{"compound": "decomposition of surface-bound CH2 to surface-bound CH and hydrogen adatom on W(110)", "method": "harmonic transition-state theory on RPBE//rev-vdW-DF2", "log10 of the forward rate coefficient in s⁻¹ at 200 °C": 12.2, "log10 of the forward rate coefficient in s⁻¹ at 300 °C": 12.3, "log10 of the forward rate coefficient in s⁻¹ at 400 °C": 12.5, "log10 of the reverse rate constant in s⁻¹ at 300 °C, per site at unit coverages": 3.8}
{"compound": "NaCl-type MgO with 5 Be substituted for Mg per 16 formula units", "system": "lowest-energy configuration found, zero stress, space group P1, pseudocubic axes a ≤ b ≤ c, single-domain response at 0 K and constant strain", "method": "r2SCAN+rVV10 with PBEsol's Born charges and ε∞", "remark": "not checked against measurements; the rock-salt cell is probably only metastable; r2SCAN+rVV10 misses the rise in permittivity seen in real (Be,Mg)O films", "effective dielectric constant along the c axis over a ±1 MV/cm field range": 9.78, "change in c-axis polarization from 0 to 1 MV/cm [μC/cm2]": 0.78, "energy-storage density W at E = 1 MV/cm (E ∥ c) [J/cm³]": 0.39}
{"compound": "Re7B3", "space_group": "P63mc", "system": "r2SCAN-relaxed structure", "method": "PBEsol", "specific Sharvin conductance, (0001) plane [×10¹⁵ S/m²]": 0.510, "specific Sharvin conductance, (10-10) plane [×10¹⁵ S/m²]": 0.455, "specific Sharvin conductance, (11-20) plane [×10¹⁵ S/m²]": 0.454, "specific Sharvin conductance, (10-11) plane [×10¹⁵ S/m²]": 0.498}
{"compound": "bare NiSi(010), in the setting Pnma, whose b is the shortest axis", "system": "O atom (in OH; bonded to H, and to Si of the surface; donating an H bond to O) of reacted H2O2 (split into 2 × OH (on Si)), coverage 0.89 per nm²", "method": "r2SCAN ΔSCF on r2SCAN+rVV10 geometries", "remark": "not checked against measurements; the thin slab distorts; the surface is metastable, as it has a lower form; other products may be lower", "shift in oxygen 1s binding energy from that of oxygen bonded to hydrogen and oxygen in H2O2 vapour, once the work function of the surface without the adsorbate is added [eV]": -4.98, "initial-state part of the O 1s shift (relative to O bonded to H and O in gaseous H2O2, after adding the adsorbate-free surface's work function) [eV]": -1.48, "final-state (screening) part of the O 1s shift (relative to O bonded to H and O in gaseous H2O2, after adding the adsorbate-free surface's work function) [eV]": -3.50}
{"compound": "HfSi", "space_group": "Pnma", "system": "0.2 at.% excess Hf", "method": "PBEsol + dilute-defect thermodynamics", "remark": "the same calculation in r2SCAN missed its lab check on diffusion in compounds", "effective activation energy of Si vacancy diffusion along the c axis at 300 °C (formation + migration) [eV]": 3.84, "Arrhenius activation energy of Dc for the Hf antisite-vacancy pair at 300 °C, including defect formation and migration [eV]": 3.53, "effective activation energy of Si interstitial diffusion along the c axis at 300 °C (formation + migration) [eV]": 8.27}
{"compound": "one Ne atom on free-standing graphene with a divacancy", "method": "RPBE-D3(0) on r2SCAN+rVV10 geometries", "remark": "r2SCAN+rVV10 missed its lab check on the few such cases measured; partly strain, at r2SCAN+rVV10's lattice constant", "potential energy at the permeation saddle point relative to infinite gas–sheet separation [eV]": 6.33, "translocation barrier measured from the physisorption minimum [eV]": 6.36}
{"compound": "Hf(NMe2)4 adsorbed on chlorinated rutile TiO2(110), with 2.6 terminal Cl and 2.6 bridging Cl per nm²", "system": "non-dissociative adsorption, θ = 0.87 nm⁻²", "method": "r2SCAN+rVV10 in VASP", "remark": "not checked against measurements; partly dissociated, with a bond stretched by over 18%; the gap nearly closes, so it's sensitive to the cell and method; depends on the slab's thickness; at best metastable, as a reacted form is lower in r2SCAN+rVV10", "binding energy to the surface (negative if bound) [eV]": -1.50}
{"compound": "polar orthorhombic (Pca21) HfO2 with Sc on 6.25% of the cation sites and compensating vacancies on 1.56% of the O sites", "system": "(001) film at -2% biaxial strain, one quasi-random Hf30Sc2O63 cell", "method": "r2SCAN+rVV10", "average volume per cation [Å^3]": 32.25, "mean polar off-site displacement of the anion sublattice from fluorite [angstrom]": 0.285, "mean in-plane stress (tensile positive) [GPa]": -10.2}
{"compound": "intermediate in the aqueous cleavage of the Si-O bond of Si(CH3)3-OSiH3 (a cluster model of a low-k organosilicate) by water (helped by ethylenediamine)", "system": "3 further explicit waters, etchant at 1 mol/L, associative path; at this point: adduct", "method": "ωB97M-V/SMD//B3LYP-D4", "Si-O WBO (bond to leaving group)": 0.41, "IAO net charge q(Si) of the central atom [e]": 1.50, "q_IAO(leaving O) [e]": -1.02}
{"compound": "gaseous BiMe2(iBu)", "method": "PBE0-D3(BJ)", "shortest Bi–C bond distance between the central atom and a ligand [angstrom]": 2.250, "longest Bi–C distance from central atom to ligand [angstrom]": 2.273, "IAO net atomic charge on the central bismuth atom [e]": 0.69, "net Bader charge on the Bi center [e]": 0.93}
{"compound": "AlCl(ad) + H(ad) → Al(ad) + HCl(ad) on Al/Ni-terminated NiAl(110)", "method": "RPBE//rev-vdW-DF2", "ΔE‡ from the separately adsorbed reactants [eV]": 2.24}
{"compound": "the aqueous equilibrium [HfCl2(H2O)5]²⁺ + Cl⁻ ⇌ [HfCl3(H2O)5]⁺", "method": "DLPNO-CCSD(T)/CBS//B3LYP-D4 plus ωB97M-V/SMD solvation with no outer waters", "remark": "the same calculation in ωB97M-V/SMD missed its lab check; the method's mean absolute error on like measurements is 9.5 log units", "common logarithm of the equilibrium binding constant at 25 °C": 6.9}
{"compound": "gas-phase ion-pair formation e⁻ + MoO(OEt) → MoO⁻ + OEt⁺ (rearranged) + e⁻", "method": "B2GP-PLYP-D3(BJ)//ωB97X-D3(BJ)", "remark": "not checked against measurements; a ground state's spin is unsure", "thermochemical reaction threshold ΔE(0 K) [eV]": 9.89}
{"compound": "InGaZnO4 in a low-density amorphous state at 5.24 g/cm³", "system": "O atom (bonded to 2 Ga and 1 Zn at 1.87 to 1.97 Å), non-defective cell, melt-quench realization 1", "method": "r2SCAN with semicore states", "remark": "such values missed their lab check; a learned potential made the glass", "¹⁷O QCC (C_Q) [MHz]": 3.91}
{"compound": "gaseous GeH3(iBu)", "system": "name: isobutylgermane", "method": "CCSD(T)//ωB97X-D3(BJ)", "remark": "not checked against measurements", "first vertical ionization energy [eV]": 10.41, "adiabatic ionization energy [eV]": 9.40}
{"compound": "elementary step CCC* → C2* + C* on NiSi2(111) with Si termination", "method": "rev-vdW-DF2", "remark": "not checked against measurements", "ΔrE for separately adsorbed species [eV]": 0.93}